Relaxed structures from a DFT study of interstitial Au at the Frank partial of interstitial type in Si (Fd-3m)

They can include metastable forms and reference structures, such as a clean host or a free molecule. Learned potentials proposed many of the starting structures, and made any amorphous part.

The defect in the dipole's cell (AuSi624, charge +1), relaxed in r2SCAN:
625
Lattice="20.0514 -20.3168 -0.0005 20.2121 20.3168 -0.0013 0 0 15.3992" pbc="T T T"
Si 25.356 -12.414 0.012
Si 25.366 -10.076 0.043
Si 18.647 -9.762 0.017
Si 14.121 -9.15 0.008
Si 20.893 -9.024 0.031
Si 14.133 -6.761 0.044
Si 18.803 9.019 0.036
Si 25.588 9.19 0.01
Si 21.05 9.771 0.018
Si 14.325 10.046 0.049
Si 14.335 12.389 0.011
Si 27.652 -9.561 0.081
Si 27.641 -7.189 0.083
Si 20.908 -6.675 0.064
Si 29.914 -6.641 0.076
Si 23.185 -6.003 0.076
Si 16.368 -5.895 0.062
Si 29.924 -4.27 0.072
Si 23.214 -3.629 0.104
Si 16.378 -3.516 0.108
Si 25.497 -2.946 0.115
Si 11.799 -2.803 0.119
Si 18.655 -2.741 0.11
Si 21.064 2.746 0.124
Si 27.918 2.821 0.107
Si 23.357 3.521 0.125
Si 16.463 3.602 0.13
Si 23.35 5.907 0.069
Si 16.504 5.978 0.093
Si 9.783 6.55 0.122
Si 18.783 6.668 0.073
Si 25.582 6.794 0.053
Si 12.047 7.13 0.107
Si 12.043 9.509 0.086
Si 25.443 -0.523 0.178
Si 18.705 -0.369 0.172
Si 20.977 0.372 0.157
Si 14.175 2.893 0.159
Si 9.763 4.156 0.171
Si 27.666 0.266 0.268
Si 14.18 0.474 0.271
Si 11.917 -0.292 0.423
Si 8.293 -1.332 1.471
Si 31.264 1.372 1.454
Si 6.006 -1.131 1.6
Si 33.568 1.152 1.639
Si 33.647 -1.109 1.714
Si 5.948 1.129 1.657
Si 3.837 1.954 1.744
Si 22.068 18.353 1.739
Si 19.726 -19.146 1.761
Si 6.38 -4.755 1.845
Si 8.5 -3.625 1.843
Si 35.775 -1.935 1.768
Si 37.79 1.983 1.751
Si 22.12 16.012 1.839
Si 19.917 19.16 1.764
Si 24.119 -16.065 1.872
Si 17.56 -15.993 1.852
Si 19.755 -15.209 1.863
Si 26.444 -13.262 1.939
Si 13.094 -13.177 1.878
Si 19.749 -12.881 1.902
Si 15.277 -12.216 1.895
Si 21.983 -12.166 1.917
Si 15.277 -9.86 1.93
Si 10.816 -9.545 1.899
Si 17.505 -9.016 1.946
Si 10.855 -7.171 1.89
Si 33.321 -4.747 1.877
Si 35.61 -4.244 1.865
Si 31.212 3.689 1.885
Si 6.365 4.732 1.897
Si 33.328 4.812 1.852
Si 28.864 7.248 1.905
Si 22.202 9.032 1.945
Si 28.892 9.624 1.899
Si 24.427 9.897 1.928
Si 17.702 12.155 1.918
Si 24.43 12.254 1.89
Si 19.935 12.886 1.898
Si 13.245 13.244 1.932
Si 26.61 13.238 1.872
Si 19.926 15.218 1.857
Si 28.74 -10.46 2.016
Si 21.992 -9.837 1.954
Si 24.266 -9.232 1.971
Si 30.996 -7.52 2.014
Si 24.266 -6.882 1.997
Si 17.515 -6.655 1.983
Si 26.543 -6.306 2.012
Si 12.98 -6.016 1.972
Si 19.776 -5.893 1.995
Si 26.536 -3.933 2.024
Si 12.967 -3.583 2.033
Si 19.802 -3.528 2.03
Si 28.822 -3.386 2.002
Si 22.088 -2.814 2.039
Si 15.23 -2.731 2.042
Si 28.651 -1.032 2.001
Si 19.902 3.527 2.039
Si 19.929 5.892 2
Si 26.754 6.055 1.98
Si 13.115 6.2 2.037
Si 22.193 6.668 1.984
Si 15.395 6.823 2.014
Si 8.697 7.481 2.032
Si 15.413 9.187 1.979
Si 17.687 9.819 1.957
Si 10.956 10.422 2.015
Si 22.105 -0.432 2.082
Si 24.371 0.315 2.094
Si 17.578 0.422 2.111
Si 24.534 2.724 2.06
Si 17.61 2.798 2.057
Si 10.799 3.152 2.131
Si 26.821 3.606 2.05
Si 13.079 3.795 2.074
Si 15.309 -0.338 2.169
Si 10.878 0.718 2.424
Si 30.557 -0.202 3.008
Si 8.824 -0.065 3.333
Si 5.023 -1.919 3.546
Si 34.61 1.974 3.541
Si 32.401 -1.605 3.612
Si 7.15 1.597 3.576
Si 20.744 -18.343 3.687
Si 2.866 -1.156 3.651
Si 36.803 -1.133 3.677
Si 2.831 1.156 3.667
Si 36.765 1.181 3.658
Si 18.894 18.36 3.69
Si 20.832 -16.003 3.782
Si 23.049 -15.27 3.8
Si 16.472 -15.218 3.783
Si 23.077 -12.958 3.84
Si 16.433 -12.896 3.82
Si 18.645 -12.104 3.831
Si 11.98 -10.164 3.828
Si 9.708 -6.523 3.808
Si 5.174 -4.207 3.759
Si 9.725 -4.136 3.791
Si 32.23 -3.909 3.796
Si 7.449 3.879 3.819
Si 34.509 4.263 3.781
Si 30.064 6.716 3.834
Si 32.188 7.81 3.816
Si 27.744 10.272 3.826
Si 21.05 12.113 3.826
Si 27.784 12.635 3.801
Si 23.26 12.927 3.81
Si 16.608 12.963 3.839
Si 23.219 15.248 3.768
Si 16.628 15.279 3.797
Si 18.844 16.016 3.776
Si 25.358 -12.409 3.865
Si 25.368 -10.069 3.898
Si 18.64 -9.767 3.87
Si 27.655 -9.549 3.939
Si 14.14 -9.127 3.861
Si 20.885 -9.038 3.884
Si 27.641 -7.172 3.948
Si 14.142 -6.744 3.894
Si 20.893 -6.696 3.919
Si 23.166 -6.044 3.932
Si 16.377 -5.886 3.914
Si 30.144 4.382 3.871
Si 23.351 5.909 3.909
Si 16.504 5.978 3.941
Si 18.784 6.668 3.921
Si 25.583 6.796 3.894
Si 18.803 9.02 3.884
Si 25.59 9.191 3.854
Si 12.041 9.512 3.939
Si 21.051 9.771 3.866
Si 14.323 10.052 3.901
Si 14.331 12.397 3.864
Si 29.904 -6.591 3.952
Si 29.917 -4.198 3.97
Si 23.177 -3.688 3.963
Si 16.387 -3.509 3.96
Si 25.452 -3.055 3.967
Si 11.8 -2.804 3.969
Si 18.666 -2.737 3.964
Si 25.405 -0.686 3.974
Si 18.723 -0.366 4.026
Si 21.005 0.374 4.014
Si 21.064 2.747 3.963
Si 14.175 2.893 4.008
Si 28.146 3.109 4.009
Si 23.35 3.525 3.952
Si 16.464 3.603 3.979
Si 9.763 4.157 4.022
Si 9.782 6.552 3.973
Si 12.047 7.132 3.958
Si 14.179 0.474 4.122
Au 27.743 -0.389 4.206
Si 11.916 -0.292 4.274
Si 29.543 1.186 4.6
Si 8.291 -1.333 5.321
Si 6.002 -1.132 5.448
Si 33.651 1.176 5.44
Si 33.629 -1.083 5.521
Si 5.947 1.128 5.505
Si 19.724 -19.144 5.605
Si 35.76 -1.921 5.585
Si 3.835 1.954 5.591
Si 37.787 1.986 5.592
Si 22.068 18.353 5.584
Si 19.919 19.162 5.605
Si 24.12 -16.065 5.721
Si 17.564 -15.989 5.701
Si 19.76 -15.203 5.712
Si 10.856 -7.169 5.745
Si 6.379 -4.755 5.693
Si 33.312 -4.733 5.742
Si 35.602 -4.231 5.713
Si 8.499 -3.625 5.693
Si 6.365 4.732 5.747
Si 24.43 12.254 5.737
Si 19.935 12.886 5.745
Si 26.61 13.238 5.72
Si 19.926 15.218 5.703
Si 22.12 16.012 5.686
Si 26.445 -13.261 5.79
Si 13.133 -13.099 5.752
Si 19.758 -12.872 5.753
Si 15.309 -12.174 5.758
Si 21.993 -12.15 5.769
Si 15.294 -9.829 5.787
Si 22.012 -9.815 5.807
Si 10.817 -9.542 5.756
Si 24.29 -9.196 5.827
Si 17.519 -8.997 5.801
Si 17.525 -6.64 5.837
Si 12.981 -6.015 5.824
Si 19.785 -5.88 5.85
Si 31.459 1.675 5.811
Si 33.417 4.917 5.752
Si 19.931 5.892 5.847
Si 26.741 6.084 5.831
Si 22.194 6.667 5.829
Si 28.855 7.267 5.768
Si 22.203 9.031 5.792
Si 15.413 9.187 5.827
Si 28.889 9.638 5.759
Si 17.687 9.819 5.805
Si 24.428 9.897 5.775
Si 17.702 12.156 5.764
Si 13.243 13.255 5.788
Si 28.742 -10.457 5.869
Si 30.995 -7.51 5.867
Si 24.308 -6.833 5.857
Si 26.595 -6.218 5.878
Si 26.633 -3.81 5.902
Si 12.968 -3.582 5.885
Si 19.815 -3.516 5.886
Si 28.926 -3.162 5.946
Si 22.105 -2.802 5.893
Si 15.231 -2.73 5.893
Si 22.176 -0.422 5.924
Si 24.482 0.323 5.94
Si 24.54 2.735 5.857
Si 17.613 2.798 5.904
Si 19.905 3.528 5.883
Si 26.794 3.651 5.892
Si 13.078 3.795 5.924
Si 31.287 3.949 5.873
Si 13.115 6.201 5.886
Si 15.395 6.824 5.862
Si 8.698 7.483 5.884
Si 10.956 10.429 5.866
Si 15.312 -0.338 6.017
Si 17.582 0.423 5.958
Si 10.798 3.152 5.981
Si 10.875 0.718 6.274
Si 29.005 -0.704 6.386
Si 8.819 -0.065 7.184
Si 5.02 -1.92 7.394
Si 30.962 0.12 7.442
Si 7.144 1.596 7.426
Si 34.638 1.959 7.404
Si 20.745 -18.342 7.533
Si 32.58 -1.578 7.517
Si 2.863 -1.156 7.499
Si 36.798 -1.136 7.51
Si 2.831 1.156 7.514
Si 36.79 1.18 7.514
Si 18.892 18.359 7.526
Si 20.834 -16.001 7.632
Si 23.052 -15.267 7.649
Si 16.503 -15.212 7.646
Si 5.173 -4.207 7.609
Si 9.723 -4.133 7.642
Si 23.218 15.247 7.616
Si 16.631 15.279 7.64
Si 18.847 16.015 7.622
Si 23.083 -12.954 7.69
Si 16.45 -12.889 7.678
Si 25.362 -12.402 7.715
Si 18.661 -12.09 7.686
Si 11.961 -10.19 7.688
Si 25.377 -10.06 7.749
Si 18.659 -9.75 7.721
Si 14.126 -9.139 7.715
Si 20.907 -9.008 7.735
Si 14.136 -6.752 7.748
Si 9.706 -6.519 7.66
Si 32.246 -3.867 7.673
Si 7.449 3.878 7.669
Si 29.956 4.303 7.747
Si 34.555 4.252 7.655
Si 29.978 6.665 7.717
Si 25.574 6.812 7.748
Si 32.139 7.772 7.678
Si 18.804 9.02 7.731
Si 25.585 9.202 7.708
Si 21.051 9.771 7.713
Si 14.324 10.051 7.749
Si 27.739 10.283 7.683
Si 21.05 12.113 7.673
Si 14.333 12.396 7.712
Si 27.78 12.642 7.654
Si 23.26 12.926 7.659
Si 16.609 12.963 7.684
Si 27.662 -9.535 7.789
Si 27.657 -7.154 7.8
Si 20.928 -6.658 7.769
Si 29.921 -6.574 7.807
Si 23.208 -5.975 7.783
Si 16.373 -5.888 7.766
Si 29.937 -4.176 7.849
Si 23.254 -3.599 7.814
Si 16.384 -3.511 7.811
Si 25.545 -2.893 7.833
Si 11.799 -2.803 7.819
Si 18.664 -2.736 7.814
Si 21.022 0.374 7.849
Si 21.071 2.747 7.803
Si 27.934 2.878 7.838
Si 23.36 3.519 7.783
Si 16.464 3.603 7.826
Si 23.351 5.908 7.753
Si 16.505 5.978 7.789
Si 9.783 6.551 7.823
Si 18.785 6.668 7.768
Si 12.047 7.133 7.808
Si 12.042 9.514 7.787
Si 25.57 -0.469 7.925
Si 18.734 -0.365 7.866
Si 14.176 2.892 7.856
Si 9.763 4.157 7.871
Si 14.178 0.474 7.968
Si 11.915 -0.292 8.122
Si 27.827 0.34 8.129
Si 8.287 -1.332 9.171
Si 5.997 -1.132 9.299
Si 33.705 1.171 9.341
Si 33.772 -1.092 9.432
Si 5.94 1.128 9.356
Si 31.422 1.4 9.353
Si 3.828 1.953 9.444
Si 37.806 1.987 9.447
Si 22.063 18.352 9.431
Si 19.736 -19.146 9.456
Si 6.377 -4.752 9.545
Si 8.497 -3.624 9.544
Si 35.865 -1.946 9.468
Si 22.12 16.011 9.536
Si 19.911 19.159 9.451
Si 24.12 -16.066 9.571
Si 17.583 -15.988 9.561
Si 19.774 -15.2 9.568
Si 26.446 -13.26 9.638
Si 13.098 -13.176 9.591
Si 19.766 -12.869 9.605
Si 15.281 -12.211 9.603
Si 21.999 -12.145 9.619
Si 15.282 -9.856 9.634
Si 10.81 -9.54 9.61
Si 17.51 -9.009 9.648
Si 10.854 -7.167 9.597
Si 33.33 -4.736 9.594
Si 35.623 -4.245 9.57
Si 31.208 3.708 9.601
Si 6.365 4.733 9.596
Si 33.333 4.816 9.574
Si 28.826 7.285 9.637
Si 22.201 9.03 9.641
Si 28.88 9.651 9.62
Si 24.423 9.901 9.629
Si 17.703 12.156 9.612
Si 24.427 12.258 9.59
Si 19.937 12.884 9.595
Si 26.607 13.242 9.575
Si 13.254 13.254 9.638
Si 19.927 15.217 9.552
Si 28.745 -10.454 9.716
Si 22.017 -9.81 9.656
Si 24.292 -9.188 9.674
Si 31.005 -7.508 9.717
Si 24.312 -6.825 9.704
Si 17.523 -6.649 9.684
Si 26.592 -6.211 9.723
Si 12.978 -6.014 9.675
Si 19.785 -5.88 9.696
Si 12.966 -3.582 9.735
Si 19.817 -3.517 9.731
Si 22.107 -2.789 9.74
Si 15.228 -2.73 9.742
Si 24.49 2.752 9.734
Si 19.906 3.527 9.727
Si 26.741 3.636 9.744
Si 19.929 5.891 9.695
Si 26.727 6.077 9.68
Si 13.118 6.197 9.734
Si 22.192 6.664 9.676
Si 15.397 6.822 9.712
Si 8.699 7.484 9.732
Si 15.415 9.186 9.676
Si 17.689 9.818 9.653
Si 10.959 10.43 9.714
Si 26.629 -3.801 9.751
Si 28.904 -3.15 9.802
Si 22.144 -0.412 9.787
Si 17.582 0.423 9.798
Si 24.415 0.353 9.817
Si 17.613 2.798 9.75
Si 10.8 3.151 9.83
Si 13.08 3.793 9.772
Si 15.312 -0.337 9.862
Si 28.832 -0.702 10.117
Si 10.876 0.717 10.122
Si 8.82 -0.064 11.032
Si 30.85 0.074 11.126
Si 5.013 -1.917 11.246
Si 32.532 -1.581 11.323
Si 7.144 1.596 11.273
Si 34.677 1.961 11.284
Si 20.737 -18.344 11.394
Si 2.853 -1.157 11.351
Si 36.846 -1.138 11.394
Si 2.825 1.155 11.37
Si 36.82 1.176 11.372
Si 18.927 18.354 11.398
Si 20.84 -16.003 11.486
Si 23.055 -15.268 11.5
Si 16.483 -15.215 11.485
Si 23.083 -12.955 11.54
Si 16.443 -12.894 11.521
Si 18.655 -12.093 11.532
Si 11.959 -10.209 11.53
Si 9.703 -6.519 11.511
Si 5.171 -4.205 11.46
Si 9.722 -4.133 11.492
Si 32.249 -3.874 11.513
Si 7.449 3.877 11.517
Si 29.97 4.208 11.532
Si 34.529 4.25 11.486
Si 29.992 6.597 11.528
Si 32.131 7.745 11.514
Si 27.731 10.287 11.541
Si 21.049 12.111 11.525
Si 27.776 12.645 11.509
Si 23.258 12.927 11.511
Si 16.615 12.955 11.538
Si 23.217 15.249 11.468
Si 16.639 15.27 11.497
Si 18.854 16.011 11.477
Si 25.363 -12.402 11.563
Si 25.376 -10.06 11.596
Si 18.655 -9.754 11.569
Si 27.661 -9.537 11.635
Si 14.121 -9.15 11.56
Si 20.903 -9.012 11.583
Si 27.655 -7.156 11.642
Si 14.134 -6.76 11.594
Si 20.922 -6.662 11.617
Si 23.201 -5.979 11.63
Si 16.369 -5.894 11.612
Si 23.337 5.914 11.611
Si 16.507 5.977 11.64
Si 18.786 6.666 11.62
Si 25.565 6.803 11.601
Si 18.804 9.019 11.582
Si 25.581 9.197 11.56
Si 12.046 9.504 11.631
Si 21.052 9.768 11.565
Si 14.327 10.048 11.599
Si 14.339 12.393 11.564
Si 29.919 -6.576 11.65
Si 29.938 -4.178 11.682
Si 23.24 -3.603 11.662
Si 16.381 -3.515 11.657
Si 25.525 -2.896 11.678
Si 11.798 -2.803 11.669
Si 18.659 -2.738 11.658
Si 18.711 -0.366 11.717
Si 20.984 0.377 11.699
Si 21.049 2.75 11.662
Si 27.909 2.843 11.673
Si 14.179 2.892 11.707
Si 23.327 3.532 11.653
Si 16.469 3.601 11.677
Si 9.763 4.154 11.72
Si 9.783 6.548 11.67
Si 12.049 7.126 11.654
Si 25.516 -0.471 11.775
Si 14.18 0.474 11.816
Si 27.767 0.312 11.937
Si 11.916 -0.292 11.971
Si 8.287 -1.331 13.02
Si 31.384 1.385 13.042
Si 5.998 -1.132 13.147
Si 5.945 1.128 13.205
Si 33.669 1.16 13.169
Si 19.726 -19.147 13.322
Si 35.824 -1.945 13.311
Si 33.716 -1.103 13.257
Si 3.833 1.952 13.292
Si 37.79 1.983 13.321
Si 22.071 18.353 13.295
Si 19.921 19.16 13.324
Si 24.121 -16.068 13.422
Si 17.569 -15.991 13.402
Si 19.763 -15.204 13.412
Si 13.091 -13.186 13.432
Si 15.274 -12.218 13.447
Si 10.854 -7.176 13.442
Si 6.375 -4.749 13.396
Si 33.323 -4.739 13.441
Si 35.617 -4.248 13.419
Si 8.496 -3.622 13.394
Si 31.204 3.68 13.421
Si 6.365 4.73 13.446
Si 33.321 4.806 13.413
Si 24.427 12.256 13.442
Si 19.938 12.883 13.448
Si 26.604 13.246 13.426
Si 19.93 15.215 13.406
Si 22.122 16.012 13.389
Si 26.445 -13.265 13.486
Si 19.759 -12.874 13.451
Si 21.993 -12.152 13.466
Si 15.277 -9.863 13.48
Si 22.01 -9.818 13.503
Si 10.81 -9.553 13.451
Si 24.285 -9.199 13.521
Si 17.504 -9.015 13.495
Si 31.006 -7.537 13.546
Si 24.301 -6.837 13.549
Si 17.515 -6.655 13.532
Si 12.978 -6.02 13.522
Si 19.776 -5.888 13.543
Si 26.729 6.059 13.526
Si 22.192 6.666 13.538
Si 28.843 7.239 13.46
Si 22.2 9.03 13.497
Si 15.416 9.183 13.526
Si 28.887 9.618 13.454
Si 17.689 9.816 13.506
Si 24.424 9.897 13.482
Si 17.705 12.152 13.467
Si 13.25 13.249 13.486
Si 28.743 -10.465 13.56
Si 26.582 -6.23 13.567
Si 26.612 -3.824 13.585
Si 12.966 -3.586 13.583
Si 19.803 -3.525 13.579
Si 28.889 -3.182 13.628
Si 22.087 -2.8 13.585
Si 15.227 -2.732 13.59
Si 22.099 -0.422 13.63
Si 24.477 2.742 13.585
Si 17.612 2.798 13.608
Si 19.905 3.528 13.591
Si 26.734 3.615 13.585
Si 13.08 3.794 13.622
Si 19.928 5.892 13.551
Si 13.117 6.199 13.585
Si 15.397 6.82 13.562
Si 8.698 7.477 13.579
Si 10.961 10.41 13.554
Si 15.306 -0.338 13.715
Si 24.353 0.341 13.651
Si 17.573 0.423 13.654
Si 10.799 3.151 13.68
Si 28.816 -0.731 13.892
Si 10.877 0.717 13.972
Si 8.822 -0.065 14.881
Si 30.824 0.108 14.858
Si 5.024 -1.917 15.099
Si 7.147 1.596 15.124
Si 34.593 1.944 15.144
Si 20.748 -18.344 15.243
Si 32.482 -1.58 15.16
Si 2.868 -1.155 15.206
Si 36.8 -1.141 15.244
Si 2.835 1.156 15.22
Si 36.757 1.173 15.23
Si 20.831 -16.004 15.333
Si 23.049 -15.272 15.348
Si 16.477 -15.222 15.329
Si 5.172 -4.204 15.312
Si 9.723 -4.134 15.339
Si 34.522 4.241 15.325
Si 23.218 15.248 15.32
Si 16.636 15.272 15.346
Si 18.85 16.012 15.326
Si 18.893 18.357 15.251
Si 23.076 -12.962 15.388
Si 16.436 -12.9 15.366
Si 18.648 -12.101 15.379
Si 11.96 -10.208 15.375
Si 9.705 -6.521 15.355
Si 32.226 -3.881 15.358
Si 7.449 3.878 15.368
Si 29.987 4.189 15.371
Si 30.002 6.585 15.369
Si 32.134 7.747 15.357
Si 27.741 10.275 15.376
Si 21.049 12.113 15.377
Si 27.781 12.637 15.351
Si 23.259 12.927 15.362
Si 16.611 12.957 15.389
